Calculated properties

β-Si3N4(0001) with 6.0 NH2 and 6.0 NH per nm², Sn atom (in a molecule with no bond to the surface; bonded to 4 N) of intact adsorbed Sn(NMe2)4, coverage 0.67 per nm² by HSE06 ΔSCF on r²SCAN+rVV10 geometries (remark: not checked against measurements) => Sn 3d5/2 core-level binding-energy shift relative to Sn with 4 N neighbours in gaseous TDMASn -0.39 eV
(2×1) phase of H-covered Si(001), band of the bend of SiH bonded to three Si (2 modes per cell) at the reacting site before the step H* + H* → H2(g) (at neighbouring atoms of two dimers in one row (Si-H and Sn-H)), cell covering 2.4 square nanometres by DFT (PBEsol) => intensity-weighted mean harmonic frequency 581 cm-1
a-In-Zn-O (cation ratio In:Zn = 1:2), In atom (bonded to 4 O; to 5 O without the defect; 3.12 Å from the defect) at interstitial H (charge -1; as a hydroxyl; nearest metals Zn at 2.3 Å, In at 2.4 Å, Zn at 2.5 Å, Zn at 2.6 Å and In at 3.1 Å) by r2SCAN meta-GGA (remark: not checked against measurements; a learned potential made the glass; it may ionize in a larger cell; metals trap two of the electrons, and in HSE06 such forms are almost never as stable as charge +1; includes a lasting rearrangement of the glass; without the cell's charged background, about 0.2 eV higher per unit of positive charge; with the core hole its sign may differ) => initial-state In 1s core-level binding energy shift relative to the In average in the defect-free film 0.16 eV, ΔEB(In 1s, initial state) with respect to the same site in the defect-free cell 0.15 eV
4H-SiC (space group P63mc), F on C's site next to Sc on Si's site, 4H polytype, charge +1, spin 1/2, on the hexagonal site of C and the quasi-cubic site of Si, about Cs symmetry, nucleus: Si with 3 C at 1.85 to 1.86 Å, with the most spin by DD-PBE0 on HSE06 geometries (remark: the isotropic part lacks core polarization) => isotropic part of the ²⁹Si hyperfine tensor -181 MHz, ²⁹Si dipolar hyperfine coupling T (A∥ = a_iso + 2T) -57.7 MHz
ferroelectric orthorhombic HfO2, tungsten substitutional on hafnium, charge +1, spin 1/2, about C1 symmetry, nucleus: O with 1 W at 2.06 Å and 3 Hf at 2.16 to 2.30 Å, 2.06 Å from the atom with the most spin by DD-PBE0 on HSE06 geometries (remark: the electron may be partly the host's own) => Fermi contact hyperfine coupling a_iso of ¹⁷O 0.74 MHz, A_dip(¹⁷O) (A∥ = A_iso + 2A_dip) -4.84 MHz, eQV_zz/h at the ¹⁷O nucleus -2.18 MHz, N↑ − N↓ in the atom's Voronoi cell 0.039 electrons
non-crystalline In–Ga–Zn oxide with [In]:[Ga]:[Zn] = 1:1:2, O atom (bonded to 1 In and 2 Ga at 1.81 to 2.19 Å), quenched, defect-free, sample ID 8 by HSE06 on r²SCAN geometries (remark: such values missed their lab check; a learned potential made the glass) => electric quadrupole coupling constant C_Q of the O-17 nucleus 5.87 MHz
supported Zn_4 cluster on W(110) with a half-monolayer (2×1) adlayer of O in 3-fold hollows, lowest-energy 3D or upright configuration by r²SCAN+rVV10 => shortest Zn-Zn distance in the cluster 2.40 Å, shortest distance to a surface O atom 2.09 Å, cluster net charge from Bader analysis 0.80 e, net Hirshfeld spin moment of the cluster 0.0 μB, E_adh (vs. isolated cluster at its as-adsorbed geometry, positive if bound) 4.95 eV
V_O in a-In-Ga-Zn-O (In:Ga:Zn = 1:2:1), avg. over sites by HISS (remark: a learned potential made the glass; not checked against measurements) => E_CBM - E(2+/0) 0.44 eV, trap depth below EC of the (+2/0) level, after any downhill migration hop in each charge state 0.12 eV
adsorbed-state conversion of Hf(NH3)F into Hf(NH2)(HF) on (100)-oriented HfN with hafnium/nitrogen surface termination by rev-vdW-DF2 (remark: this method missed its lab check; probably too high; no saddle, and the path may rise further; a reactant or product has no intact minimum) => Ea along the proposed path (from the adsorbed reactant) 2.40 eV
reaction Ti(N(CH3)2)Cl* → TiCl* + N(CH3)2* on N/Ti-terminated TiN(100) by rev-vdW-DF2 (remark: this method puts whole depositions too far uphill) => energy of reaction with all species adsorbed separately 1.74 eV
gas-phase formation of SiHCl2CH3 and In(CH3)2Cl from SiHCl3 and In(CH3)3 via ligand exchange by PW6B95-D3(BJ)//ωB97X-D3(BJ) (remark: not checked against measurements) => enthalpy of the singlet transition state relative to the separated reactants at 298 K 69.2 kJ mol⁻¹
amorphous-phase In2O3, O atom (bonded to 3 In; 2.00 Å from the defect) at interstitial H (charge -1; as a hydroxyl; nearest metals In at 2.6 Å, In at 2.7 Å, In at 2.9 Å, In at 3.2 Å and In at 3.2 Å) by HSE06 on r²SCAN geometries (remark: such values missed their lab check; a learned potential made the glass; metals trap two of the electrons, and in HSE06 such forms are almost never as stable as charge +1; includes a lasting rearrangement of the glass) => electric quadrupole coupling constant C_Q of the O-17 nucleus 4.23 MHz
Ti substituting for Mo at the coincidence interface of tetragonal MoSi2(110) with Ti-terminated TiN(111), areal solute density 1/0.71 nm⁻², commensurate 4:9 surface cells, θ = 0.1°, ε(TiN) = 0.9%, 0.6% by r2SCAN meta-GGA (remark: not checked against measurements; an idealized interface, with no sites tried inside the TiN; may not be fully relaxed) => E_seg,min (from a substitutional site in bulk MoSi2, negative if bound) -0.24 eV
gaseous MoO2H, name: hydridodioxomolybdenum by binary-encounter-Bethe (BEB) theory on G0W0 levels//ωB97X-D3(BJ) (remark: not checked against measurements) => total EI cross section (70 eV) 8.23 Å², total EI cross section (100 eV) 8.28 Å², total EI cross section (200 eV) 6.96 Å², total EI cross section (500 eV) 4.29 Å², total EI cross section (1000 eV) 2.65 Å²
hexagonal La2O3 (space group P-3m1), oxygen self-interstitial, total magnetization (μB): 1 for q = -1, 0 for q = -2 by DD-r²SCAN (remark: one charge is never the lowest (negative U); the carrier changes its orbital on the way; the host also self-traps holes; such barriers missed their lab check, and real ones can be far lower) => Eb (Marcus), hole capture, q = -2 0.13 eV
C (space group Fd-3m), carbon-tin pair (C_i–Sn_C), charge +1, Cs symmetry, local vibrational mode: the 2nd highest of 4 found about its light atoms by PBEsol at r²SCAN's lattice (remark: the defect has a further local mode, which wasn't calculated) => harmonic vibrational wavenumber 1669 cm-1
TaSi2 (tantalum silicide) (space group P6222), diffusion of interstitial nitrogen by RPBE on rescaled r²SCAN geometries (remark: not checked against measurements; a lower path may have been missed) => migration energy Em within the (001) plane excluding ZPE 0.71 eV, energy barrier to diffusion parallel to the (001) plane with zero-point vibrational energy from r2SCAN 0.68 eV
second TS in the Si-O bond-breaking reaction of the SiO2 model cluster SiF3-OSiH3 with OH⁻(aq), 2 further explicit waters, etchant at 1 mol/L, associative path; at this point: Si-O forms by ωB97M-V/SMD//B3LYP-D4 => Wiberg index of the scissile Si–O bond to the leaving group 0.63, charge of the central Si in Knizia's intrinsic atomic orbital scheme 1.96 e, IAO atomic charge on the departing O atom -1.03 e, forming-bond Si–O Wiberg index 0.14
Al2O3/In0.5Ga0.5As(001) with the substrate ending in a cation plane, Al atom (bonded to 4 O at 1.75 to 1.79 Å; 1.9 Å from the defect's centre; 3.3 Å into the amorphous Al2O3 from the interface) at an O vacancy (charge 0; 1.7 Å into the amorphous Al2O3 from the interface) in a stack by PBEsol ΔSCF on HSE06 geometries (remark: atoms' shifts narrowly missed their lab check; one small model of the interface; the alloy is an ordered stand-in; includes a wider rearrangement of the stack; its carriers may lie in a trap of the stack's own; the frozen core made Al's shifts 12% off in test molecules) => Al 2p core-level shift relative to the same atom in the defect-free structure 0.94 eV, contribution of initial-state effects to the aluminum 2p XPS shift compared with the same atom without the defect 0.85 eV, final-state relaxation contribution to the Al 2p BE shift vs. the same atom with no defect 0.09 eV
free-standing ZrO2 slab (parent phase: tetragonal P42/nmc, orientation: (101), cation layers: 6), indexed on a 3.6 × 3.6 × 5.2 Å cell, with 2 H2O taken up on each face, doped with 2 Gd for Zr and 1 O vacancy per 45 Å² cell, dopants in the outermost cation layer by one-shot HSE06 on r²SCAN+rVV10 orbitals and geometries (remark: not checked against measurements) => E_sol (from bixbyite Gd2O3, releasing m-ZrO2) -0.683 eV per Gd
bare Ru(0001), band of the antisymmetric C-H stretch of CH3 bonded to Si (3 modes per cell) at the reacting site after the step SiMe3* → SiMe2* + Me* (earlier: SiMe3(NMe2) dissociates at its bond to NMe2), 1.0 nm² cell by DFT (PBEsol) (remark: such values missed their lab check in r2SCAN+rVV10; the product may have lower forms) => intensity-weighted mean harmonic frequency 3037 cm-1
non-crystalline In–Ga–Zn oxide with [In]:[Ga]:[Zn] = 1:3:2, O atom (of a hydroxyl; neighbours Zn at 1.91 Å (which has 4 O), Zn at 2.01 Å (4 O), Zn at 2.09 Å (5 O); H at 0.993 Å; 0.99 Å from the defect) at interstitial H (charge +1; as a hydroxyl; nearest metals Ga at 2.3 Å, Zn at 2.4 Å, Zn at 2.4 Å, Ga at 2.7 Å and Zn at 2.7 Å) by r2SCAN meta-GGA (remark: not checked against measurements; a learned potential made the glass; without the cell's charged background, about 0.2 eV higher per unit of positive charge; with the core hole its sign may differ) => initial-state O 1s core-level binding energy shift relative to the O average in the defect-free film 0.10 eV, ΔEB(O 1s, initial state) with respect to the same site in the defect-free cell 0.53 eV
[Hg(NH2OH)(OH)(H2O)2]⁺ cation in water, distorted seesaw, singlet, ligand bound by 1 amine N, protonated at O on N; ligand, in any protonation state: hydroxylamine by ωB97M-V/SMD//B3LYP-D4 with no outer waters => HOMO energy -10.910 eV, lowest unoccupied molecular orbital (LUMO) energy (state may be diffuse) 0.222 eV, Gibbs energy of solvation in a continuum solvent -368.9 kJ mol⁻¹, electric dipole moment with respect to the center of mass 14.76 D
Ni3Si (space group Pm-3m), P trapped at a vacancy of Si by PBEsol on rescaled r²SCAN geometries (remark: not checked against measurements; the small cell strains the interstitial, raising its energy) => log10 of the vacancy concentration per host atom required to trap 50% of the P at 100 °C -85.5, log10 of the vacancy concentration per host atom required to trap 50% of the P at 400 °C -47.4, log10 of the vacancy concentration per host atom required to trap 50% of the P at 800 °C -29.8